First-principles data

| formula | symmetry | case | functional | remark | binding energy to the dislocation (positive if they attract, Fermi level at mid-gap, charge 0 at the core and -2 in the bulk) [eV] | binding energy to the dislocation (positive if they attract, charge +1) [eV] | binding energy to the dislocation (positive if they attract, charge 0) [eV] | binding energy to the dislocation (positive if they attract, charge -2) [eV] |
|---|---|---|---|---|---|---|---|---|
| SiC | P6_3mc, no. 186 | Mg_Si at the Si core of the basal-plane 90° Shockley partial dislocation, 4H polytype, Burgers vector 1/3⟨1-100⟩, line along ⟨11-20⟩, glide plane (0001), core structure: glide set, with the double-period reconstruction, one defect per 12.3 Å of line | HSE06 on r2SCAN geometries | the same calculation in r2SCAN missed its lab check in Si | 1.78 | 3.68 | 3.09 | 1.26 |